First-principles data

Within r²SCAN, AlAs3Ga2 (Cmc2_1) (ε_[100] = -0.5%, uniaxial) is found to have a calculated minimum direct band gap of 1.354 eV.

Within HSE06, GeSi11 (P31m) is found to have a calculated minimum direct band gap of 1.425 eV.